crystal  symmetry  system  functional  remark  result
amorphous SiO₂ bearing 4.1 OH groups per square nanometer  -  N atom (in C4H13N2Si; bonded to 2 C and Si; accepting an H bond from O) of the adsorbed product of the step O-H* + SiH(NMe2)3 → O-SiH(NMe2)2* + HNMe2, coverage 0.69 per nm²  PBEsol ΔSCF on r²SCAN+rVV10 geometries  its lab check passed, but had no case like this; one small patch, and a learned potential made the glass; the surface is metastable, as it has a lower form; the product may have lower forms  binding energy E_b of the nitrogen 1s level with respect to the vacuum level of the surface without adsorbates (calibrated to one measured line) 404.73 eV
hexafluoroacetylacetone (enol) adsorbed on bare anatase TiO2(101)  -  coverage 0.86 per nm², reacted: split into C5HO2F6 (on Ti) and H (on O), 1 O-H bond opened  r²SCAN+rVV10  not checked against measurements; other products may be lower  reactive adsorption energy from the gas (negative if exothermic) -1.56 eV
diamond(111) with 1 ML of H (one on each surface C atom)  -  cell's unreacted C-H bonds (15, held in place) around the step C-H* + HfCl4 → C-HfCl3* + HCl, 0.9 nm² cell  PBEsol Born charges  not checked against measurements; the product may have lower forms; rough, from few k-points  total IR intensity of their stretching modes after the reaction step (electric field normal to the surface) 116 km/mol
SiIOC(CH3)(CHC(CH3)(O)) adsorbed on Co/Si-terminated CoSi2(110)  -  -  rev-vdW-DF2  this method missed its lab check  formation energy with respect to gaseous CH₄, H₂O, SiH₄, HI and H₂ 1.97 eV
m-HfO₂  -  W interstitial defect (Wᵢ), charge -3, spin 1/2, about C1 symmetry, nucleus: W with 4 O at 2.09 to 2.23 Å and 6 Hf at 2.57 to 2.75 Å, part of the defect and with the most spin  DD-PBE0 on HSE06 geometries  transition-metal guests' couplings missed their lab check; this charge is never the stable one; much of the isotropic part may be the PAW potential's error; the PAW potential made test molecules' isotropic parts too large; the orbital term is left out, and may be large; the isotropic part lacks core polarization  isotropic component of the ¹⁸³W hyperfine interaction 352 MHz
gas-phase reaction W(CO)5(NMe3) → W(CO)4(NMe3) + CO  -  -  a collision-limit estimate on CCSD(T)//PBE0-D3(BJ)  not checked against measurements  upper-limit estimate of log10(k_∞ / s⁻¹) at T = 200 °C 1.6; upper-limit estimate of log10(k_∞ / s⁻¹) at T = 300 °C 4.7; upper-limit estimate of log10(k_∞ / s⁻¹) at T = 400 °C 6.9
the reaction BH2* → BH* + H* on Mo(111)  -  -  RPBE//rev-vdW-DF2  not checked against measurements  Δ_rE for separately adsorbed species 0.09 eV
surface-adsorbed cyclo-CCHCHCHCHCH on Si-terminated, (10-11)-oriented hexagonal MoSi₂  -  -  optB88-vdW//rev-vdW-DF2  the same calculation in rev-vdW-DF2 missed its lab check  formation energy referenced to gas-phase CH₄ and H₂ 5.93 eV
diamond cubic Si  -  defect pair of a N interstitial defect and a N interstitial defect (Nᵢ–Nᵢ), charge 0, C2h symmetry  RPBE at r²SCAN's lattice  -  average N–Si bond length (3 bonds) for the second of the defect's two N atoms (64-site supercell, single k-point) 1.751 angstrom; mean separation of one of the defect's two nitrogen atoms from 3 neighbouring silicon atoms in a cell of 64 lattice sites sampled at one k-point 1.751 angstrom
amorphous InGaZnO4 of low density (4.75 g/cm³)  -  O atom (bonded to 1 In and 2 Zn; 3.57 Å from the defect) at an O vacancy holding one H (charge -1; as H on metal; the missing O was bonded to 1 In, 1 Ga and 1 Zn; nearest metals In at 2.0 Å, Zn at 2.0 Å, Ga at 2.0 Å, Ga at 3.0 Å and Zn at 3.7 Å)  HSE06 on r²SCAN geometries  such values missed their lab check; a learned potential made the glass; it may ionize in a larger cell; metals trap two of the electrons, and in HSE06 such forms are almost never as stable as charge +1  NQCC C_Q for ¹⁷O 5.84 MHz
bare (0001)-oriented α-Al₂O₃ substrate  -  ordered monolayer of the amine C4H11N (R-NH2 → RNH2*, R = butyl), 3.41 molecules per nm², 2 per cell  r²SCAN+rVV10 on rev-vdW-DF2 geometries  this kind of calculation missed its lab check; such changes were mostly too negative  WF shift vs. uncoated substrate (flat-band vacuum-level step) -2.25 eV
a-InGaZnO (In:Ga:Zn = 1:3:6)  -  O atom (bonded to 1 Ga and 2 Zn; 3.06 Å from the defect) at an O vacancy holding one H (charge +1; as H on metal; the missing O was bonded to 1 In, 2 Ga and 1 Zn; nearest metals Ga at 1.8 Å, Zn at 1.9 Å, In at 2.6 Å, Ga at 2.9 Å and Ga at 3.3 Å)  LAK on r²SCAN geometries  such values missed their lab check; a learned potential made the glass; includes a lasting rearrangement of the glass  NQCC C_Q for ¹⁷O 4.70 MHz
α-AlF₃(01-12) with one extra AlF₃ formula unit  -  reaction Al* + 3 F* + 2 HNMe2(g) → AlF(NMe2)2(g) + 2 HF(g) at the added Al atom (originally bonded to 5 F), 1.92 nm² cell  r²SCAN+rVV10  this method missed its lab check on which materials etch  energy change of the overall reaction per etched atom 5.52 eV
initially clean beta-Si₃N₄(10-10) after adsorption of 4.5 × 10¹⁴ HF molecules/cm²  -  1.32 nm² cell  r²SCAN+rVV10  a rebuilt layer, which a real surface needn't reach  average Bader charge, before surface modification, on surface Si atoms that receive 1 added F 3.12 e; Q_Bader (mean, after modification) of surface Si bonded to 1 added F 3.26 e; mean interatomic distance, prior to modification, along the Si–N back bonds that stay intact, for surface Si binding 1 added F 1.666 angstrom; mean d(Si–N) of intact back bonds, post-modification, surface Si with 1 added F 1.720 angstrom
rutile TiO₂ with 1 Mg_Ti and 1 V_O per 12-f.u. cell  -  lowest arrangement found, stress-free, space group Pm, the ideal rutile cell's axes a ≤ b  PBEsol on r²SCAN+rVV10 geometries  not checked against measurements  average BEC of O along a -2.85 e; mean O BEC along b -2.85 e; average c-axis Born charge of oxygen -3.41 e
the gas-phase dissociative ionization e⁻ + Ta(OMe)3 → Ta(OMe)2⁺ + OCH3 + 2 e⁻  -  -  ωB97M-V//ωB97X-D3(BJ)  not checked against measurements; a ground state's spin is unsure  thermochemical threshold E_th(0 K) 11.40 eV
gaseous MoOS  -  name: oxosulfidomolybdenum  ωB97X-D3(BJ)  -  net atomic charge of molybdenum in the Hirshfeld scheme 0.68 e; net atomic charge of oxygen in the Hirshfeld scheme -0.34 e; net atomic charge of sulfur in the Hirshfeld scheme -0.33 e; Mo Hirshfeld spin population 1.88; O Hirshfeld spin population 0.01; S Hirshfeld spin population 0.12
reaction AlCpCl2* → AlCl2* + (Cp)* on Al-terminated Al3Ti(110)  -  -  harmonic transition-state theory on r²SCAN+rVV10//rev-vdW-DF2  the same calculation in rev-vdW-DF2 missed its lab check on barriers; the saddle has no imaginary mode on a rigid slab  log10(k_f/s⁻¹) at 200 °C 6.9; log10(k_f/s⁻¹) at 300 °C 8.0; log10(k_f/s⁻¹) at 400 °C 8.7; 300 °C reverse rate constant per site at unit coverages, log10(k/s⁻¹) 9.3; log10 of the reaction probability per incident gas molecule at 300 °C 0.0
first transition state in the aqueous cleavage of the B-N bond of B(NH2)(OH)-NHB(NH2)2 (a cluster model of boron nitride) by acid hydrolysis with H3O⁺  -  3 further explicit waters, etchant at 1 mol/L, associative path; at this point: B-O forms  B3LYP-D4/C-PCM  -  B–N(leaving group) distance 1.428 angstrom; imaginary frequency magnitude 190 cm-1; r(B–O, forming) 2.071 angstrom; entering group–reaction centre–leaving group angle 105 degrees
gaseous InMe2(iBu)  -  name: isobutyldimethylindium  ωB97M-V//ωB97X-D3(BJ)  -  C 2p contribution to the orbital from which the electron is removed in vertical ionisation 70 %; In 5p contribution to the orbital from which the electron is removed in vertical ionisation 12 %; H 1s contribution to the orbital from which the electron is removed in vertical ionisation 10 %; root-mean-square orbital radius r_rms of the electron removed by vertical ionization 2.1 angstrom
a-In₂O₃  -  In atom (neighbours O at 2.12, 2.13, 2.14, 2.15 and 2.25 Å; nearest metal In at 3.23 Å; 2.0 Å from the defect) at an O vacancy (charge +2; the missing O was bonded to 4 In; nearest metals In at 2.0 Å, In at 2.4 Å, In at 2.5 Å, In at 2.7 Å and In at 3.2 Å)  r2SCAN meta-GGA  not checked against measurements; a learned potential made the glass; includes a lasting rearrangement of the glass; without the cell's charged background, about 0.2 eV higher per unit of positive charge; with the core hole its sign may differ  In 1s binding energy shift in the initial-state approximation, relative to the In mean in the pristine film 0.60 eV; change in the atom's initial-state In 1s binding energy on introducing the defect 0.41 eV
a-InGaZnO (In:Ga:Zn = 2:1:1)  -  Ga atom (bonded to 4 O; 3.61 Å from the defect) at interstitial H (charge -1; as H on metal; nearest metals In at 1.8 Å, In at 1.9 Å, Ga at 2.8 Å, In at 3.4 Å and Ga at 3.5 Å)  r2SCAN meta-GGA  not checked against measurements; a learned potential made the glass; usually not the lowest form at this charge; without the cell's charged background, about 0.2 eV higher per unit of positive charge; with the core hole its sign may differ  Ga 1s binding energy shift in the initial-state approximation, relative to the Ga mean in the pristine film 0.04 eV; change in the atom's initial-state Ga 1s binding energy on introducing the defect -0.10 eV
amorphous In-Zn-O with In:Zn = 5:1  -  O atom (bonded to 4 In; 3.13 Å from the defect) at interstitial H (charge -1; as H on metal; nearest metals In at 2.0 Å, In at 2.0 Å, In at 2.7 Å, In at 3.1 Å and In at 3.2 Å)  r2SCAN meta-GGA  not checked against measurements; a learned potential made the glass; usually not the lowest form at this charge; includes a lasting rearrangement of the glass; without the cell's charged background, about 0.2 eV higher per unit of positive charge; with the core hole its sign may differ  O 1s binding energy shift in the initial-state approximation, relative to the O mean in the pristine film 0.35 eV; change in the atom's initial-state O 1s binding energy on introducing the defect -0.05 eV
NiAl  Pm-3m  Pt substitutional on Al (Pt_Al)  r2SCAN meta-GGA  -  Pt Bader charge -1.49 e; local magnetic moment on Pt 0.0 Bohr magnetons; V_rel 2.8 Å^3; nearest Pt–Ni separation 2.60 angstrom; nearest Pt–Al separation 2.78 angstrom